compound & space group & theory & avg. Im ε_inter for λ from 800 to 2500 nm \\
\hline
NiIr8 & I4/mmm, tetragonal & r²SCAN & 99 \\
Cr3Co5 & Cmmm, orthorhombic & r²SCAN & 51 \\
Eu5In2Sb6 & Pbam, orthorhombic & r2SCAN+rVV10 & 8.7 \\
TbPtGe2 & Immm, orthorhombic & r²SCAN & 22 \\
HfZrMoPt & P4mm, tetragonal & r²SCAN & 41 \\
Hf2NiP & P21/m & r²SCAN & 35 \\
Cu2Ag5 & C2/m, monoclinic & r²SCAN & 6.4 \\
Zr2NbRu5B2 & P4/mbm & r²SCAN & 16 \\